crystal; case; functional; remark; result
V_O near the interface of orthorhombic Hf0.5Zr0.5O2 with its (100) face on amorphous Al2O3; 0.0 Å into the a-Al2O3 from interface 1; DFT (r2SCAN); "one site in one model; the glass itself may hold the carrier; the same calculation in HSE06 missed its lab check"; thermodynamic transition level (+1/0) with respect to the valence band maximum of orthorhombic Hf0.5Zr0.5O2 3.74 eV
an O vacancy with added 2 H near the interface of orthorhombic Hf0.5Zr0.5O2(100) on amorphous SiO2; 1.8 Å into the orthorhombic Hf0.5Zr0.5O2 from interface 1; TASK; "one site in one model; a metastable level in HSE06; a nearby site is lower; a lower state of another sort isn't counted; the same calculation in HSE06 missed its lab check"; thermodynamic transition level (+2/+1) with respect to the valence band maximum of orthorhombic Hf0.5Zr0.5O2 4.23 eV